- BaGe2F [P4/nmm]: r2SCAN+rVV10 total magnetic moment per atom 0.00 μB/atom
- WAl2O6 [P-31m]: DFT-r2SCAN density 6.62 g/cm^3, energy relative to competing phases 34 meV atom⁻¹, crystal binding energy relative to isolated atoms 6.41 eV/atom
- InCl3 [P63/mmc]: rev-vdW-DF2 total magnetic moment per atom 0.00 μB/atom
- NaSb3O4I2 [P1]: G0W0 with spin-orbit coupling computed band-gap energy 3.17 eV